DFT results

palladium atom replacing sulfur in a free-standing 2H-MoS₂ monolayer by HSE (remark: such sites, shapes and spins missed their lab check) -> overall spin moment when the charge is 0 0.0 μ_B, shortest Pd–Mo bond length, charge state 0 2.66 Å, Bader net charge on palladium in charge state 0 -0.17 e, overall spin moment when the charge is -1 1 μ_B, shortest Pd–Mo bond length, charge state -1 2.64 Å, Bader net charge on palladium in charge state -1 -0.20 e